Simulation summary

1. all-amorphous Al2O3-on-In3GaZn2O8 stack, added S atom (bonded to 4 Al at 2.33 to 2.45 Å; 0.4 Å into the amorphous Al2O3 from the interface) at an O vacancy with added S (charge 0; 0.4 Å into the amorphous Al2O3 from the interface) in a stack: HSE06 ΔSCF (remark: atoms' shifts narrowly missed their lab check; one small model of the interface; includes a wider rearrangement of the stack) core-level S 2p3/2 binding energy (on a scale that puts the mean O 1s line of the amorphous Al2O3 at 531 eV, calibrated to one measured line of each element) 160.76 eV
2. Si self-diffusion along the Σ19 (331)[1-10] symmetric tilt grain boundary in diamond-cubic Si, charge 0: DD-PBE0 (remark: not checked against measurements; not relaxed in its magnetic state; its electronic state is unsure) V_Si formation energy 2.87 eV
3. nitrided SiO2 on the polar faces of 4H-SiC, C atom (bonded to 4 Si at 1.81 to 1.90 Å; 2.6 Å from the defect's centre; 4.0 Å into the 4H-SiC from the interface at the Si face (0001) of 4H-SiC) at interstitial H (charge +1; 2.0 Å into the 4H-SiC from the interface at the Si face (0001) of 4H-SiC) in a stack: r2SCAN ΔSCF on HSE06 geometries (remark: atoms' shifts narrowly missed their lab check; one small model of the interface) C 1s core-level shift relative to the mean binding energy inside defect-free 4H-SiC 0.48 eV
4. monoclinic HfO2 (space group P2_1/c), interstitial copper neighboring lutetium at the hafnium position, charge -1, spin 1/2, about C1 symmetry, nucleus: Hf with 7 O at 2.08 to 2.30 Å and 1 Cu at 2.59 Å, 2.59 Å from the atom with the most spin: DD-PBE0 on HSE06 geometries (remark: hardly checked against measurements for such a metal; this charge is never the stable one; the orbital term is left out, and may be large; the isotropic part lacks core polarization) isotropic hyperfine coupling constant of ¹⁷⁷Hf 32.3 MHz, dipolar ¹⁷⁷Hf hyperfine coupling constant T (A∥ = a_iso + 2T) 8.64 MHz
5. clean Cu(100), O atom (bonded to O, and to 2 Cu of the surface; one of 2 alike) of intact adsorbed O3, coverage 0.99 per nm²: r2SCAN ΔSCF on r2SCAN+rVV10 geometries (remark: at best metastable, as a reacted form is lower) O 1s binding energy (referenced to the Fermi level, calibrated to one measured line) 530.86 eV
6. reaction in which H3PO4 cleaves the Ti–N bond of TiF3-NH2, a model fragment of an oxidised titanium nitride surface, in an aqueous medium, 3 further explicit waters, etchant at 1 mol/L, a path on which the metal first binds the new group: ωB97M-V/SMD//B3LYP-D4 (remark: this method missed its lab check; includes the metal's uptake of water; the metal may hold too few waters) relative electronic energy of the product complex (separated reactants set to zero) -220.7 kJ mol⁻¹
7. antipolar orthorhombic (Pbca) Hf0.5Zr0.5O2 doped with 12.5 cat.% Tb, charge-compensated by oxygen vacancies on 3.12% of the O sites, stress-free, one quasi-random Hf14Zr14Tb4O62 cell: DFT-LDA (remark: not checked against measurements) energy relative to the polar orthorhombic Pca2_1 phase -0.4 meV per formula unit
8. P4mm PbZr0.5Ti0.5O3(001) slab between two LaO-terminated LaNiO3(001) electrodes held at the same potential, 17 cation planes thick, ending in (Zr,Ti)O2, ordered alloy, cubic perovskite LaNiO3 strained to fit the film, abrupt single-domain model: LDA on r2SCAN+rVV10 geometries (remark: the same calculation in r2SCAN+rVV10 missed its lab check; the electrode is strained by up to 5.1%; sensitive to spin; carriers spilled into the film in r2SCAN+rVV10, so barriers and fields reflect a pinned band edge, not the interface; includes any change in the interface's bonding) electron barrier change ΔΦn upon polarization switching (away from the electrode minus toward it) 1.68 eV
9. amorphous mixed oxide of indium, gallium and zinc in the atomic proportions 1:4:1, Ga atom (bonded to 4 O; to 5 O without the defect; 2.36 Å from the defect) at an O vacancy (charge +2; the missing O was bonded to 2 Ga and 1 Zn; nearest metals Ga at 2.1 Å, Ga at 2.4 Å, Ga at 2.8 Å, Ga at 3.0 Å and Zn at 3.2 Å): HSE06 on r2SCAN geometries (remark: such values missed their lab check; a learned potential made the glass) C_Q(⁷¹Ga) 22.4 MHz
10. interstitial O atom in the vicinity of the a-HfO2/a-InGaZnO4 interface, 0.8 Å into the amorphous InGaZnO4 from interface 2, bonded to 1 Hf + 1 In + 1 O at charge +1, bonded to 1 Ga + 2 Hf at charge -2: HSE (remark: one site in one model; one charge is only metastable; the glass itself may hold the carrier; includes a wider rearrangement of the stack; not converged with the cell's size; this method missed its lab check) trap energy ET − EV for the 0/-2 transition, with respect to the a-InGaZnO4 valence band 2.65 eV, trap depth below the conduction band of amorphous InGaZnO4, 0/-2 transition -0.03 eV, trap energy ET − EV for the 0/-2 transition, with respect to the a-HfO2 valence band 2.12 eV, trap depth below the conduction band of amorphous HfO2, 0/-2 transition 3.44 eV
11. the reaction MoP(PF3)2* → Mo(PF3)2* + P* on Mo/N-terminated β-Mo2N(001): harmonic transition-state theory on optB88-vdW//rev-vdW-DF2 (remark: the same calculation in rev-vdW-DF2 missed its lab check on barriers; the saddle has no imaginary mode on a rigid slab) log10 of the rate constant of the forward reaction in s⁻¹ at 200 °C 12.1, log10 of the rate constant of the forward reaction in s⁻¹ at 300 °C 12.2, log10 of the rate constant of the forward reaction in s⁻¹ at 400 °C 12.3, log10(k_rev/s⁻¹) at 300 °C, per site at unit coverages 9.8
12. CH2OH adsorbed on Ru(0001) precovered with 5.9 CO per nm², 1.02 nm² cell: r2SCAN+rVV10//rev-vdW-DF2 (remark: the same calculation in rev-vdW-DF2 missed its lab check on clean surfaces) formation energy taking CH4(g), H2O(g) and H2(g) as reference states 0.56 eV, adsorption energy relative to that on the clean surface (positive = destabilized) -0.18 eV
13. amorphous mixed oxide of indium, gallium and zinc in the atomic proportions 5:1:6, In atom (bonded to 5 O; 3.78 Å from the defect) at an O vacancy holding one H (charge -1; as H on metal; the missing O was bonded to 4 Zn; nearest metals Zn at 1.8 Å, Zn at 1.9 Å, Zn at 2.1 Å, Zn at 2.1 Å and Ga at 3.5 Å): LAK on r2SCAN geometries (remark: such values missed their lab check, which had only other elements; a learned potential made the glass; it may ionize in a larger cell; metals trap two of the electrons, and in HSE06 such forms are almost never as stable as charge +1) ¹¹⁵In NQCC (C_Q) -230 MHz
14. interstitial Ru in amorphous Y2O3, charge +3, mean over cells' lowest sites: r²SCAN (remark: a learned potential made the glass) Bader charge on the Ru atom 1.33 e, total magnetic moment 3 Bohr magnetons
15. AuAl2 (space group Fm-3m), Sb on Au's site, rich limits set by the pure elements or spontaneous vacancies, ignoring other compounds: PBEsol on r2SCAN geometries (remark: not checked against measurements) heat of solution of bulk antimony at the Au-rich limit 2.05 eV, heat of solution of bulk antimony at the Al-rich limit 0.69 eV
16. an O vacancy near the interface of Al2O3 on Ge(001), 6.0 Å into the amorphous Al2O3 from interface 1, the upper (001) face of Ge against Al2O3, total charge +1, reaction: H in the O vacancy → the vacancy + H on a nearby anion: HSE (remark: one path at one site in one model; a route with other bond changes is lower; an end point may not be fully relaxed; more than one step, with one saddle converged; the path dips below its end; not checked against measurements) Ea,rev 0.53 eV
17. AsGa (space group F-43m), Ga-site Zn at the Ga core of the 90° Lomer dislocation, Burgers vector 1/2⟨110⟩, line along ⟨110⟩, glide plane (001), core structure: 5/7 ring, one defect per 16.0 Å of line: r²SCAN (remark: the crystal between the cell's cores is strongly sheared) shortest bond length of Zn at the dislocation core in the -1 charge state 2.41 Å, net atomic charge of Zn at the dislocation core from Löwdin population analysis, charge state -1 1.25 e, separation between the most favourable binding site and the centre of the dislocation core in charge state -1 9.1 Å, excess Voronoi volume of its most stable site in the clean dislocation core, for charge state -1 1.5 %
18. zinc-blende GaSb (space group F-43m), N on Sb's site, neutral: PBEsol (partly with r2SCAN force constants) + T-matrix and Boltzmann transport (remark: the same calculation in r2SCAN missed its lab check; the host's gap nearly or wholly closes in this functional; sensitive to a small gap between the defect's levels) defect concentration at which κ_latt(300 K) is 10% below its defect-free value 1.3e+19 per cm³, defect concentration at which κ_latt(300 K) is 50% below its defect-free value 2.1e+20 per cm³
19. amorphous In-Ga-Zn oxide (In:Ga:Zn = 2:1:2), O atom (bonded to 1 In, 1 Ga and 1 Zn; to 2 In, 1 Ga and 1 Zn without the defect; 3.20 Å from the defect) at an O vacancy holding one H (charge -1; as H on metal; the missing O was bonded to 1 In, 1 Ga and 1 Zn; nearest metals Ga at 1.5 Å, Zn at 1.9 Å, In at 2.0 Å, Zn at 3.4 Å and Zn at 3.7 Å): r²SCAN (remark: not checked against measurements; a learned potential made the glass; it may ionize in a larger cell; metals trap two of the electrons, and in HSE06 such forms are almost never as stable as charge +1; without the cell's charged background, about 0.2 eV higher per unit of positive charge; with the core hole its sign may differ) initial-state O 1s binding energy relative to the average for oxygen in the defect-free film -0.28 eV, initial-state O 1s core-level binding energy shift relative to the same atom in the defect-free structure -0.41 eV
20. interstitial B in a stack of amorphous HfO2 sandwiched between TiN(001) electrodes, 1.3 Å from the electrode's outer plane at interface 1, 8.6×10¹³ per cm²: LAK (remark: one site in one model; not checked against measurements) formation energy at the electrode's Fermi level (against α-rhombohedral B) 2.21 eV
21. amorphous mixed oxide of indium, gallium and zinc in the atomic proportions 1:3:6, O atom (bonded to 1 Ga and 2 Zn; 2.40 Å from the defect) at an O vacancy holding two H (charge 0; as two H on metals; the missing O was bonded to 1 Ga and 3 Zn; nearest metals Ga at 1.6 Å, Zn at 2.1 Å, Zn at 2.2 Å, Zn at 2.7 Å and Zn at 3.4 Å): r²SCAN (remark: such values missed their lab check; a learned potential made the glass) C_Q (e²qQ/h) of ¹⁷O 6.08 MHz, electric-field-gradient (EFG) asymmetry η 0.75
22. hydroxylated bixbyite In2O3(111) surface with a bridging OH density of 3.4 nm⁻², reaction O-H* + InMe2(dmp) → O-InMe2* + NMe2Pr (first ligand exchange; dmp = 3-dimethylaminopropyl), 1.78 nm² cell: r2SCAN+rVV10 (remark: this method missed its lab check on barriers; a higher saddle may lie on the way) activation energy with respect to the adsorbed reactant 0.81 eV, transition state energy with respect to the isolated reactants -0.44 eV, reverse barrier from the adsorbed products 1.19 eV
23. zinc blende CSi, interstitial phosphorus, charge +1, no free-carrier scattering: PBEsol (partly with r2SCAN force constants) + T-matrix and Boltzmann transport (remark: the same calculation in r2SCAN missed its lab check on dopants that give free carriers; the defect's scattering is probably a little low; may not be converged in the phonon mesh; from a small supercell, whose images affect the defect strongly) kL (300 K, defect conc. 1e17 cm⁻³) 480 W m⁻¹ K⁻¹, lattice thermal conductivity κL (300 K, 1e18 defects/cm³) 456 W m⁻¹ K⁻¹, lattice thermal conductivity κl (300 K, 1e19 defects/cm³) 343 W m⁻¹ K⁻¹, κL at 300 K with 1 × 10²⁰ defects/cm³ 173 W m⁻¹ K⁻¹
24. In-Zn-O in the amorphous phase (In:Zn at. ratio 1:3), metal with a share of the trapped electrons at an O vacancy (charge 0): LAK ΔSCF on r2SCAN geometries (remark: not checked against measurements; a learned potential made the glass; some sites may ionize in a larger cell; some sites aren't minima in HSE06; some sites include a lasting rearrangement of the glass) mean shift in Zn 2p core-electron binding energy (ΔCEBE) across 16 sites where the atom is zinc, measured from that element's average in the defect-free film 0.04 eV, minimum Zn 2p core-level binding-energy shift over 16 Zn sites (relative to the Zn mean in the defect-free film) -0.35 eV, Zn 2p BE shift vs. the defect-free film's Zn mean (highest of 16 sites occupied by Zn) 0.52 eV, Zn 2p binding energy shift scatter (1σ, 16 sites where the selected atom is Zn) 0.25 eV